formula & system & functional & remark & Mo 3d5/2 core-level binding energy relative to EF (calibrated against one experimental peak) [eV] & XPS chemical shift of Mo 3d5/2 from the substrate component [eV] \\
\hline
clean Mo(110) & surface Mo atom (bonded to 10 Mo, and to 3 C of the adsorbate; 0.1 Å above the adsorbate-free surface's top heavy atom) beside reacted thiophene (rearranged), coverage 0.89 per nm² & PBEsol ΔSCF on r2SCAN+rVV10 geometries & its lab check passed, but had no case like this; other products may be lower & 227.78 & -0.11 \\